Calculated properties

| formula | space group | case | method | calculated Kane energy at the minimum direct band gap [eV] |
|---|---|---|---|---|
| sodium strontium phosphide (Na4SrP2) | R-3m | gap: HSE06, wavelength: 589, thickness: 500 | r2SCAN | 3.45 |